When Ca on Al's site next to a vacancy of N in wurtzite AlN in P63mc (net spin 0 μB at charge +2 and 1 μB at charge +1) is calculated with HISS (remark: such values missed their lab check), the vertical emission energy for radiative capture of an electron by the defect in charge state +2 is 3.41 eV, the vertical optical ionization energy, electron to the conduction band, initial charge state +1 is 5.91 eV, the classical (Franck-Condon) emission energy for radiative hole capture at charge +1 is 0.70 eV and the vertical excitation energy from the VBM to the defect level, initial charge state +2 is 3.21 eV.
When a Sn dopant on an Y site (Sn_Y) in cubic Y2O3 (on Y bonded to 6 O at 2.28 Å on average, magnetization 1 μB per cell at charge 0 and 0 μB per cell at charge -1) is calculated with HSE06 (remark: one charge is never the lowest (negative U); such energies were too low in their lab check), the vertical emission energy for radiative capture of an electron by the defect in charge state 0 is 0.76 eV and the vertical optical ionization energy, electron to the conduction band, initial charge state -1 is 3.52 eV.
When the C-Sn pair (C_O–Sn_Hf) in monoclinic HfO2 in P21/c (3-fold Hf-coordinated O site, mean distance 2.08 Å, total magnetic moment 0 μB for q = +2 and 1 μB for q = +1, metastable configuration for q = +2) is calculated with DD-r2SCAN (remark: a lower electronic state was found; one charge is never the lowest (negative U); the host also self-traps holes; such values missed their lab check), the classical (Franck-Condon) emission energy for radiative hole capture at charge +1 is 1.30 eV and the vertical excitation energy from the VBM to the defect level, initial charge state +2 is 4.01 eV.
When the S-O pair (S_Si–O_i) in c-Si (net magnetization 0 μB (q = +2), 1 μB (q = +1)) is calculated with DD-r2SCAN (remark: such values missed their lab check), the vertical emission energy for radiative capture of an electron by the defect in charge state +2 is 0.61 eV, the vertical optical ionization energy, electron to the conduction band, initial charge state +1 is 1.00 eV, the classical (Franck-Condon) emission energy for radiative hole capture at charge +1 is 0.15 eV and the vertical excitation energy from the VBM to the defect level, initial charge state +2 is 0.54 eV.